Crystal  Space group  Functional  Magnetic moment [Bohr magnetons per atom]
Ag2HfI2Cl4  P-1  r²SCAN+rVV10  0.0